{"formula": "amorphous Na2Si2O5", "case": "reaction Si-O + HF → Si-F + H-O of one molecule with one Si-O bond, at one 1.67 Å bond picked as typical, with the attacked Si bonded to 4 O, and the leaving O to 2 Si at an angle of 128° to the bond", "xc": "rev-vdW-DF2 on r²SCAN+rVV10 geometries", "remark": "the same calculation in r2SCAN+rVV10 missed its lab check on reaction energies; a learned potential made the glass; other bonds change too; the search is unsure in glasses with a metal", "ΔE_rxn (vs. free molecule + empty glass, negative = favourable) [eV]": -0.29}
{"formula": "cluster of 4 Pd atoms on Ti(0001)", "case": "lowest flat-lying form", "xc": "PBEsol", "remark": "the program warned about an electronic state; the slab's magnetism may be an artefact", "shortest intracluster Pd–Pd distance [Å]": 2.79, "min. distance to a surface titanium atom [Å]": 2.42, "total Hirshfeld spin moment of the cluster [μB]": 0.0, "adhesion energy from a single-point free-cluster reference at the supported geometry (positive if bound) [eV]": 17.25}
{"formula": "zinc-blende GaP", "case": "substitutional Te impurity at the P site adjacent to a substitutional Si impurity at the Ga site (Te(P)–Si(Ga)), charge +1, spin 1/2, about C3v symmetry, nucleus: Ga with 4 P at 2.35 to 2.39 Å, 3.93 Å from the atom with the most spin, mean of 6 alike", "xc": "r²SCAN on HSE06 geometries", "remark": "this charge is never the stable one; the isotropic part lacks core polarization; in a test radical the isotropic part was over 25% off the all-electron value", "gallium-69 contact hyperfine constant [MHz]": 52.1, "Ga-69 dipolar hyperfine constant A_dip (A∥ = A_iso + 2A_dip) [MHz]": 4.21}
{"formula": "H₂* + Cl* → HCl* + H* on Al/Ir-terminated IrAl(110) with a Cl precoverage of 7.8 per nm²", "case": "1.02 nm² cell", "xc": "harmonic transition-state theory on rev-vdW-DF2", "remark": "this method missed its lab check on clean surfaces' barriers; the layer rearranges into a higher form than its reference, and a lower one may exist", "lg(kf/s⁻¹) at 200 °C, site-normalised, unit coverages": -0.9, "lg(kf/s⁻¹) at 300 °C, site-normalised, unit coverages": 0.8, "lg(kf/s⁻¹) at 400 °C, site-normalised, unit coverages": 1.9, "log10 of the backward rate constant in site⁻¹ s⁻¹ at 300 °C and unit coverages": -1.8}
{"formula": "one Sr atom on free-standing monolayer 1H-MoTe2 with one Mo vacancy", "xc": "r²SCAN+rVV10", "remark": "not checked against measurements; a trap on the path costs more to leave; leaving the opening costs more", "barrier to cross the sheet from its landing position [eV]": 1.24}
{"formula": "a single Au adatom on Ag(100)", "xc": "r²SCAN+rVV10", "minimum adatom–Ag distance at the TS of the lowest-barrier hop [Å]": 2.63, "height above the topmost atom of the clean surface at the saddle point of the lowest-barrier hop [Å]": 2.11, "q_Bader(TS), lowest-barrier hop [e]": -0.35, "magnitude of the adatom's Hirshfeld magnetic moment (spin only) at the easiest hop's transition state [μB]": 0.00}
{"formula": "distorted cubic TaN(100) without adsorbates", "case": "F atom (bonded to C; F-C 1.35 Å; one of 2 alike) of intact adsorbed hexafluorobutadiene, coverage 0.65 per nm²", "xc": "r²SCAN ΔSCF on r²SCAN+rVV10 geometries", "remark": "not checked against measurements; the thin slab distorts; the surface is metastable, as it has a lower form; the slab is probably too thin, so it may be 0.4 eV off; at best metastable, as a reacted form is lower", "ΔEB(F 1s) + Φ(adsorbate-free surface), relative to gaseous C₄F₆ F bonded to C at 1.35 Å [eV]": -3.14, "initial-state part of the F 1s shift (relative to F bonded to C in gaseous C4F6, F-C 1.35 Å, after adding the adsorbate-free surface's work function) [eV]": -0.64, "final-state (screening) part of the F 1s shift (relative to F bonded to C in gaseous C4F6, F-C 1.35 Å, after adding the adsorbate-free surface's work function) [eV]": -2.50}
{"formula": "SiH₃N(CH₃)₂ on the Ni/Si-terminated NiSi(010) surface (b < a < c setting)", "xc": "rev-vdW-DF2", "remark": "some starts fell apart, so it may be short-lived", "change in zero-point vibrational energy (ZPVE) upon adsorption [eV]": 0, "q_ads (Bader) [e]": -0.50, "work function shift on adsorption at 1 adsorbate per 1.16 nm² [eV]": -0.71, "highest harmonic vibrational frequency of the adsorbate [cm-1]": 2996}
{"formula": "substitutional Se on the site of a threefold N with three Ga neighbours, near the interface between Al₂O₃ and GaN(0001)", "case": "1.2 Å into the GaN from interface 2, the N face, (000-1), of GaN against Al2O3", "xc": "HISS", "remark": "one site in one model; not checked against measurements", "passivation reaction energy (negative if exothermic) exchanging atoms with trigonal Se and N2 molecules (Fermi level at mid-gap of GaN) [eV]": -1.37}
{"formula": "amorphous In-Ga oxide (In:Ga = 1:2)", "case": "O atom (bonded to 1 In and 2 Ga; 3.99 Å from the defect) at an O vacancy holding one H (charge +1; as H on metal; the missing O was bonded to 2 In and 2 Ga; nearest metals Ga at 1.9 Å, In at 2.1 Å, In at 2.3 Å, Ga at 2.5 Å and Ga at 3.7 Å)", "xc": "r²SCAN", "remark": "not checked against measurements; a learned potential made the glass; the structure isn't a minimum in HSE06; without the cell's charged background, about 0.2 eV higher per unit of positive charge; with the core hole its sign may differ", "O 1s binding energy shift without final-state effects, relative to the O average in the defect-free film [eV]": 0.82, "O 1s binding energy shift in the initial-state approximation, relative to the same atom without the defect [eV]": 0.01}
{"formula": "gas-phase reaction Ru(C2H5)Cp(CO)2 + Si(OH)(NH2)3 → Ru(OSi(NH2)3)Cp(CO)2 + C2H6", "case": "second reactant: a molecular model of a silanol on nitride; surface modeled: silicon nitride", "xc": "transition-state theory with Eckart tunneling on ωB97M-V//ωB97X-D3(BJ)", "remark": "not checked against measurements; another of the model's groups binds in the highest saddle, which may lie too low", "decadic logarithm of the reaction rate constant in cm³ per molecule per second at 100 °C in the high-pressure limit": -38.4, "decadic logarithm of the reaction rate constant in cm³ per molecule per second at 200 °C in the high-pressure limit": -34.1, "decadic logarithm of the reaction rate constant in cm³ per molecule per second at 300 °C in the high-pressure limit": -31.2, "decadic logarithm of the reaction rate constant in cm³ per molecule per second at 400 °C in the high-pressure limit": -29.1}
{"formula": "Pt(001)/P4mm-BaTiO₃(001)/Pt(001) junction in short circuit", "case": "17 cation planes thick, ending in TiO2, fcc Pt strained to fit the film, abrupt single-domain model, with Sn in place of all the outermost cations at its top interface, polarized toward the top interface, at the interface that the polarization points toward", "xc": "r²SCAN+rVV10", "remark": "not checked against measurements", "areal density of Sn(film)–Pt(electrode) contacts [per nm²]": 25.4, "shortest Sn(film)–Pt(electrode) distance [Å]": 2.94, "mean contact distance d(Sn_film–Pt_electrode) [Å]": 2.94}
{"formula": "amorphous In-Ga-Zn-O (In:Ga:Zn = 3:1:2)", "case": "O atom (bonded to 1 In, 1 Ga and 1 Zn; 2.69 Å from the defect) at an O vacancy holding one H (charge -1; as H on metal; the missing O was bonded to 3 In and 1 Ga; nearest metals In at 2.0 Å, Ga at 2.1 Å, In at 2.2 Å, In at 2.2 Å and Zn at 3.3 Å)", "xc": "HSE06 on r²SCAN geometries", "remark": "such values missed their lab check; a learned potential made the glass; it may ionize in a larger cell; metals trap two of the electrons, and in HSE06 such forms are almost never as stable as charge +1", "C_Q(¹⁷O) [MHz]": 4.20}
{"formula": "3C-SiC", "sg": "F4̄3m, #216", "case": "substitutional Ni impurity at the Si site (Ni(Si)), 3C polytype, charge 0, spin 1, about Cs symmetry, nucleus: C with 4 Si at 1.88 to 1.89 Å, 4.76 Å from the atom with the most spin, mean of 2 alike", "xc": "HSE06", "isotropic HFCC for ¹³C [MHz]": 4.91, "¹³C anisotropic hyperfine parameter b (A∥ = a + 2b) [MHz]": 1.03, "spin density integrated over the atom's Voronoi cell [electrons]": 0.017, "Ns↑ − Ns↓ in the atom's PAW sphere [electrons]": 0.002, "net p-electron spin within the atom's projector augmented-wave sphere [electrons]": 0.009}
{"formula": "cleavage of N₂H₄* into NH₂NH* and H* on the (101̄5) face of ruthenium predosed with 1.2 chd per square nanometre", "case": "1.69 nm² cell, chd: 1,3-cyclohexadiene", "xc": "RPBE//rev-vdW-DF2", "remark": "not checked against measurements", "energy change of the surface reaction, each species adsorbed on its own [eV]": -0.58}
{"formula": "amorphous In-Ga-Zn-O (In:Ga:Zn = 1:3:2)", "case": "Zn atom (neighbours O at 1.95, 2.01 and 2.08 Å; H at 1.63 Å; nearest metal Zn at 2.64 Å; 1.63 Å from the defect) at an O vacancy holding one H (charge +1; as H on metal; the missing O was bonded to 1 Ga and 3 Zn; nearest metals Zn at 1.9 Å, Zn at 1.9 Å, Ga at 2.4 Å, Zn at 3.0 Å and Ga at 3.4 Å)", "xc": "LAK on r²SCAN geometries", "remark": "such values missed their lab check; a learned potential made the glass", "zinc-67 quadrupolar coupling C_Q [MHz]": 22.4, "EFG asymmetry parameter η": 0.87}
{"formula": "TiSi₂", "sg": "Cmcm, #63", "case": "Li in an interstitial position (Liᵢ)", "xc": "r²SCAN", "remark": "not checked against measurements", "dissolution energy of Li, referenced to bulk Li [eV]": 2.02}
{"formula": "monoclinic HfO₂", "sg": "P2₁/c, #14", "case": "substitutional W impurity at the Hf site adjacent to a substitutional Ca impurity at the Hf site (W(Hf)–Ca(Hf)), charge -1, spin 1/2, about C1 symmetry, nucleus: O with 1 W at 2.14 Å and 3 Hf at 2.16 to 2.26 Å, 2.14 Å from the atom with the most spin", "xc": "HSE06", "isotropic ¹⁷O hyperfine constant A_iso [MHz]": -0.62, "¹⁷O dipolar hyperfine coupling T (A∥ = a_iso + 2T) [MHz]": -3.76, "¹⁷O CQ [MHz]": -2.16, "EFG asymmetry parameter η": 0.35, "spin density integrated over the atom's Voronoi cell [electrons]": 0.029, "net p-electron spin within the atom's projector augmented-wave sphere [electrons]": 0.007}
{"formula": "amorphous In-Ga-Zn-O (In:Ga:Zn = 3:1:1)", "case": "In atom (with a share of the trapped electrons; neighbours O at 2.22, 2.25, 2.29 and 2.44 Å; nearest metal Ga at 2.60 Å; 2.46 Å from the defect) at an O vacancy holding one H (charge -1; as H on metal; the missing O was bonded to 4 In; nearest metals In at 2.2 Å, In at 2.3 Å, In at 2.5 Å, In at 2.6 Å and Ga at 3.5 Å)", "xc": "LAK ΔSCF on r²SCAN geometries", "remark": "not checked against measurements; a learned potential made the glass; it may ionize in a larger cell; metals trap two of the electrons, and in HSE06 such forms are almost never as stable as charge +1; without the cell's charged background, about 0.2 eV higher per unit of positive charge", "ΔEB(In 3d) with respect to the pristine-film In average [eV]": -0.12}
{"formula": "Co", "sg": "Fm3̄m, #225", "case": "free-standing 0.87 nm diameter [110] nanowire, 14 atoms per repeat", "xc": "RPBE on rescaled PBEsol geometries", "remark": "a lower magnetic state may have been missed", "maximum magnetic moment per atomic site [μB]": 1.85, "lowest site magnetic moment (largest moment taken as positive) [μB]": 1.72, "net magnetic moment per 14-atom cell (sum of atomic moments) [μB]": 24.92}
{"formula": "acidic hydrolysis of Si(SiH₃)₃–Cl (a cluster model for Si after halogen-based etching) at its Si–Cl bond by H₃O⁺ in water", "case": "2 further explicit waters, etchant at 1 mol/L, associative path", "xc": "DLPNO-CCSD(T)/CBS//B3LYP-D4 plus ωB97M-V/SMD solvation", "remark": "this method missed its lab check; probably too high, as the hydronium must stay beside the bond", "Gibbs energy change ΔG for forming the prereaction complex from the separated reactants at 25 °C [kJ mol⁻¹]": 36.5, "ΔGIM relative to the sum of the isolated reactants (adduct intermediate, T = 25 °C) [kJ mol⁻¹]": 81.6, "free energy of the product complex with respect to the isolated reactants at 25 °C [kJ mol⁻¹]": 78.1}
{"formula": "the gas-phase protolysis HfF4 + PH3 → Hf(PH2)F3 + HF", "xc": "ωB97M-V//ωB97X-D3(BJ)", "remark": "this method missed its lab check on activation energies; the saddle lies below the separated products", "activation enthalpy at 298 K relative to the separated reactants on the singlet surface [kJ mol⁻¹]": 137.6}
{"formula": "Si₂H₆* dissociation into SiH₃SiH₂* + H* on the Rh(211) surface at an acac coverage of 1.7 nm⁻²", "case": "1.78 nm² cell, acac: acetylacetonate", "xc": "optB88-vdW//rev-vdW-DF2", "remark": "not checked against measurements; it may split as it lands", "energy change of the surface reaction, each species adsorbed on its own [eV]": -1.79}
{"formula": "hydroxylated monoclinic ZrO2(-111), with 4.5 bridging OH per nm²", "case": "F atom (bonded to Zr of the surface) of reacted CF2 (split into CHFO (with OH from the slab, on Zr) and F (on Zr)), coverage 0.75 per nm²", "xc": "HSE06 ΔSCF on r²SCAN+rVV10 geometries", "remark": "not checked against measurements; other products may be lower", "chemical shift ΔEb of the fluorine 1s binding energy relative to fluorine bonded to carbon in CF₂ vapour [eV]": -7.10}
{"formula": "fluorinated α-Al₂O₃(0001) with 10.2 F/nm²", "case": "reaction Al* + F* + Zn(C2H5)2(g) → Al(C2H5)* + ZnF(C2H5)(g) at a top Al atom (originally bonded to 3 F and 3 O), in a rebuilt form of the surface, 1.37 nm² cell", "xc": "ωB97M-V//r²SCAN+rVV10", "remark": "not checked against measurements; a state may be metastable; the surface has many rebuilt forms, and lower ones may exist", "energy of reaction for ligand uptake [eV]": 0.63}
{"formula": "N2 adsorbed on bare Al(111)", "case": "coverage 0.91 per nm², intact", "xc": "r²SCAN+rVV10", "shortest non-bonded adsorbate N to surface Al distance [Å]": 3.89, "largest Δr(N–N) upon adsorption [Å]": 0.001}
{"formula": "sublimation 1/2 In2(tBu)4(C2H6NO)2(s) → InC10H24NO(g) (C2H6NO has SMILES CN(C)[O-])", "case": "molecular crystal, space group P-1, 2 formula units per primitive cell, hypothetical packing copied from the Ga analogue", "xc": "r²SCAN-D4//rev-vdW-DF2", "remark": "the same calculation in rev-vdW-DF2 missed its lab check on differences between like compounds; the real compound may be bridged, and far less volatile", "static sublimation energy without vibrational contributions [kJ mol⁻¹]": 145.2, "ΔH_sub(298 K) estimated as ΔE_static − 2RT [kJ mol⁻¹]": 140.3}
{"formula": "adsorbed H₂O + adsorbed Cl → adsorbed HCl + adsorbed OH on Al-terminated Ni₂Al₃(101̄1)", "xc": "optB88-vdW//rev-vdW-DF2", "remark": "the same calculation in rev-vdW-DF2 missed its lab check; a lower minimum lies just before the saddle", "energy barrier measured from the isolated adsorbed reactants [eV]": 0.73}
{"formula": "HfN", "sg": "Fm3̄m, #225", "case": "free-standing 1.69 nm thick (111) film, 13 atomic layers, both faces Hf-terminated, 300 K, current along [1-21]", "xc": "r²SCAN", "remark": "not checked against measurements; magnetic here, unlike the bulk, perhaps spuriously; functionals differ widely on its moments", "Sharvin conductance per width GSh/W at a Fermi-level offset of -0.2 eV [G₀/nm]": 12.7, "Sharvin conductance per width GSh/W at a Fermi-level offset of -0.1 eV [G₀/nm]": 12.4, "Sharvin conductance per width GSh/W at a Fermi-level offset of +0.1 eV [G₀/nm]": 14.5, "Sharvin conductance per width GSh/W at a Fermi-level offset of +0.2 eV [G₀/nm]": 15.0}
{"formula": "bare GaAs(110) surface", "case": "C atom (bonded to 3 F and C; C-F 1.33 to 1.36 Å, C-C 1.53 Å) of intact adsorbed hexafluoroacetylacetone (enol), coverage 0.74 per nm²", "xc": "r²SCAN ΔSCF on r²SCAN+rVV10 geometries", "remark": "not checked against measurements", "initial-state part of the C 1s shift (relative to C bonded to 3 F and C in gaseous Hhfac, 1.34, 1.34, 1.34 and 1.52 Å from its heavy neighbours) [eV]": -0.50}
{"formula": "wurtzite AlN", "sg": "P6₃mc, #186", "case": "substitutional Hf impurity at the Al site adjacent to a substitutional C impurity at the N site (Hf(Al)–C(N)), charge -1, spin 1/2, about Cs symmetry, nucleus: Al with 4 N at 1.85 to 1.90 Å, 3.2 Å from the atom with the most spin, mean of 2 alike", "xc": "PBEsol on HSE06 geometries", "remark": "the isotropic part lacks core polarization", "²⁷Al isotropic hyperfine coupling constant [MHz]": 29.0, "²⁷Al dipolar hyperfine coupling b (A∥ = a_iso + 2b) [MHz]": 0.90}
{"formula": "amorphous In-Ga-Zn oxide (In:Ga:Zn = 1:1:4)", "case": "O atom (bonded to 1 In, 1 Ga and 2 Zn; 3.24 Å from the defect) at an O vacancy holding one H (charge +1; as H on metal; the missing O was bonded to 1 Ga and 2 Zn; nearest metals Ga at 1.8 Å, Zn at 2.1 Å, Zn at 2.8 Å, Zn at 3.2 Å and Zn at 3.3 Å)", "xc": "HSE06 on r²SCAN geometries", "remark": "such values missed their lab check; a learned potential made the glass", "C_Q(¹⁷O) [MHz]": 1.86}